DFT results

| compound | space group | system | theory | remark | result |
|---|---|---|---|---|---|
| monoclinic gallium sesquioxide | C2/m | [010](-201) slip, interplanar spacing at the slip plane 1.07 Å, lattice parameters b < c < a | LDA on r2SCAN geometries | not checked against measurements | unstable SFE with out-of-plane relaxation only 1268 mJ/m² |
| cubic elemental silicon | Fd-3m | 1/2[1-10](111) slip, shuffle set, n = 10×10²⁰ cm⁻³ | PBEsol on r2SCAN geometries | not checked against measurements | γus (normal and lateral relaxation) 1221 mJ/m² |
| hexagonal indium mononitride | P6_3mc | 1/3[2-1-10](0001) slip, shuffle-set slip | LDA on r2SCAN geometries | not checked against measurements | unstable SFE with out-of-plane relaxation only 1480 mJ/m² |
| BN | F-43m | slip by 1/2[1-10] on (111), in the shuffle set | PBEsol on r2SCAN geometries | not checked against measurements | γus (normal and lateral relaxation) 6608 mJ/m² |
| cubic rhodium aluminide | Pm-3m | 1/2[1-11](110) slip, 2% in-plane biaxial compression | PBEsol on r2SCAN geometries | not checked against measurements; the energy rises all the way to the end | unstable SFE with out-of-plane relaxation only 1149 mJ/m² |
| Cu3Au | Pm-3m | slip by 1/2[1-10] on (111), between atomic planes 2.22 Å apart, under 3% tensile strain along the plane's normal, counting the work against that constant stress | LDA on r2SCAN geometries | not checked against measurements | unstable SFE with out-of-plane relaxation only 448 mJ/m²; generalised stacking fault energy at complete slip, with relaxation restricted to the normal direction 127 mJ/m² |
| hexagonal elemental magnesium | P6_3/mmc | 1/3[2-1-10](0001) slip | PBEsol on r2SCAN geometries | not checked against measurements | γus (normal and lateral relaxation) 95.1 mJ/m² |
| PtGe | Pnma | slip by [001] on (010), between atomic planes 1.86 Å apart, axes b < a < c | PBEsol on r2SCAN geometries | not checked against measurements | unstable SFE with out-of-plane relaxation only 1457 mJ/m² |